First-principles data

r²SCAN + spin-orbit coupling run on orthorhombic LaCo2AsN [Cmcm, #63] finished: m_orb(Co) for M ∥ c = 0.085 μ_B, orbital moment per Co atom (M ∥ a) = 0.082 μ_B
r²SCAN+U run on tetragonal CaTaWO6 [P4_2nm, #102] finished: mean atoms-in-molecules (AIM) charge on Ca = 1.62 e, mean atoms-in-molecules (AIM) charge on Ta = 3.02 e, mean atoms-in-molecules (AIM) charge on W = 2.91 e, mean atoms-in-molecules (AIM) charge on O = -1.26 e